Computed values

CaRhN (P4/mmm), (110) surface, 10.1 Å film
functional: HSE06
D(E) averaged from about 0.2 eV below to about 0.2 eV above EF: 0.300 states/eV per atom

ScTa2Ga4 (I4/mmm), (101)-oriented surface, slab thickness = 12.6 Å
functional: r²SCAN-L
D(E) averaged from about 0.2 eV below to about 0.2 eV above EF: 0.549 states/eV per atom

LaFe2C2 (Fddd)
functional: r2SCAN
D(E) averaged from about 0.2 eV below to about 0.2 eV above EF: 0.543 states/eV per atom

Y3Co2Sn3 (C2/m), (010) surface, 4.3 Å film
functional: PBEsol
D(E) averaged from about 0.2 eV below to about 0.2 eV above EF: 0.832 states/eV per atom

Fe3Sn, (10-10) film, about 9 Å thick, with Ge for the outermost Sn
functional: PBEsol
D(E) averaged from about 0.2 eV below to about 0.2 eV above EF: 0.847 states/eV per atom
spin polarisation in the vicinity of the Fermi level: -23.16 %
maximum atom-resolved spin moment: 2.611 Bohr magnetons

Ti4Ga5Sn (P4/m), (110)-oriented surface, slab thickness = 9.0 Å
functional: PBEsol
D(E) averaged from about 0.2 eV below to about 0.2 eV above EF: 0.916 states/eV per atom

ordered CoSn0.5Ge0.5 (P2_1/c), (001)-oriented surface, slab thickness = 8.1 Å
functional: HSE06
D(E) averaged from about 0.2 eV below to about 0.2 eV above EF: 0.520 states/eV per atom

WRu5Al4 (P4/mmm), (110) surface, 8.4 Å film
functional: HSE06
D(E) averaged from about 0.2 eV below to about 0.2 eV above EF: 0.508 states/eV per atom

Na2Fe2OSe2 (I4/mmm), (100)-oriented surface, slab thickness = 10.0 Å
functional: PBEsol
D(E) averaged from about 0.2 eV below to about 0.2 eV above EF: 0.586 states/eV per atom
spin polarisation in the vicinity of the Fermi level: -46.22 %
maximum atom-resolved spin moment: 3.310 Bohr magnetons

YPt3P (I4mm), (100)-oriented surface, slab thickness = 7.9 Å
functional: PBEsol
D(E) averaged from about 0.2 eV below to about 0.2 eV above EF: 0.514 states/eV per atom

Ta2CN (Cmc2_1)
functional: HSE06
D(E) averaged from about 0.2 eV below to about 0.2 eV above EF: 0.423 states/eV per atom

Sr3Ti2O6 (I4/mmm), (101)-oriented surface, slab thickness = 11.5 Å
functional: HSE06
D(E) averaged from about 0.2 eV below to about 0.2 eV above EF: 0.249 states/eV per atom

MgHf2Ni2 (P4/mbm), (100)-oriented surface, slab thickness = 3.6 Å
functional: PBEsol
D(E) averaged from about 0.2 eV below to about 0.2 eV above EF: 0.863 states/eV per atom

Ti6GeSi2 (P-62m), (10-10)-oriented surface, slab thickness = 17.8 Å
functional: HSE06
D(E) averaged from about 0.2 eV below to about 0.2 eV above EF: 0.476 states/eV per atom

Ti5Rh4Pd (P4/mmm)
functional: SOGGA
D(E) averaged from about 0.2 eV below to about 0.2 eV above EF: 1.212 states/eV per atom

YAgAl (P-6m2), (11-20)-oriented surface, slab thickness = 6.9 Å
functional: HSE06
remark: doubtful: the cells may differ in a second way, such as a distortion that only some of them made, so their differences needn't come from the stated change
D(E) averaged from about 0.2 eV below to about 0.2 eV above EF: 0.536 states/eV per atom

neptunium arsenide (Fm-3m), (001)-oriented surface, slab thickness = 5.7 Å
functional: PBEsol
D(E) averaged from about 0.2 eV below to about 0.2 eV above EF: 3.344 states/eV per atom
spin polarisation in the vicinity of the Fermi level: 97.19 %
maximum atom-resolved spin moment: 3.491 Bohr magnetons

Ti4SiC2S (P-6m2), (11-20)-oriented surface, slab thickness = 7.7 Å
functional: r²SCAN+D3(BJ)-ATM
D(E) averaged from about 0.2 eV below to about 0.2 eV above EF: 0.506 states/eV per atom

Mg4Cu2Zn (R-3m), (0001) surface, 21.1 Å film
functional: r2SCAN
D(E) averaged from about 0.2 eV below to about 0.2 eV above EF: 0.325 states/eV per atom

ordered MgZr0.5Ti0.5 (P4mm), (110)-oriented surface, slab thickness = 4.2 Å
functional: r²SCAN+D3(BJ)
D(E) averaged from about 0.2 eV below to about 0.2 eV above EF: 1.132 states/eV per atom

AgInSe2 (R3m)
functional: OFR2
D(E) averaged from about 0.2 eV below to about 0.2 eV above EF: 0.180 states/eV per atom
average vF: 2.728 10⁵ m/s

MgLaYAg (P4mm), (110) surface, 5.3 Å film
functional: HSE06
D(E) averaged from about 0.2 eV below to about 0.2 eV above EF: 0.520 states/eV per atom

TaSn2S2Se4 (C2/m), sheet, 1 layer
functional: LDA
D(E) averaged from about 0.2 eV below to about 0.2 eV above EF: 0.199 states/eV per atom

La2Rh2Zn (C2/c), (001)-oriented surface, slab thickness = 3.8 Å
functional: HISS
D(E) averaged from about 0.2 eV below to about 0.2 eV above EF: 0.528 states/eV per atom

WReS3Se (Cm), sheet, 2 layers
functional: HISS+SOC
D(E) averaged from about 0.2 eV below to about 0.2 eV above EF: 0.325 states/eV per atom

IrRhZnSi (F-43m)
functional: HSEsol
D(E) averaged from about 0.2 eV below to about 0.2 eV above EF: 0.291 states/eV per atom
average vF: 5.305 10⁵ m/s

Cu3Si2 (R-3m)
functional: PBEsol
D(E) averaged from about 0.2 eV below to about 0.2 eV above EF: 0.255 states/eV per atom

NbVFe2 (P4/mmm), (110)-oriented surface, slab thickness = 3.9 Å
functional: LDA
remark: doubtful
D(E) averaged from about 0.2 eV below to about 0.2 eV above EF: 1.328 states/eV per atom
spin polarisation in the vicinity of the Fermi level: -15.06 %
maximum atom-resolved spin moment: 0.942 Bohr magnetons

PdAg4Zn5 (P4/mmm)
functional: r2SCAN
D(E) averaged from about 0.2 eV below to about 0.2 eV above EF: 0.287 states/eV per atom

ZrPdSb (Pnma), (001)-oriented surface, slab thickness = 15.8 Å
functional: r2SCAN
D(E) averaged from about 0.2 eV below to about 0.2 eV above EF: 0.532 states/eV per atom

La2ZnIrO6 (P21/c), (010) surface, 11.5 Å film
functional: PBEsol
remark: doubtful: two programs disagree under PBEsol
D(E) averaged from about 0.2 eV below to about 0.2 eV above EF: 0.487 states/eV per atom
spin polarisation in the vicinity of the Fermi level: -60.08 %
maximum atom-resolved spin moment: 0.509 Bohr magnetons

AlB2-type yttrium diboride (P6/mmm)
functional: SG4
D(E) averaged from about 0.2 eV below to about 0.2 eV above EF: 0.333 states/eV per atom
average vF: 6.050 10⁵ m/s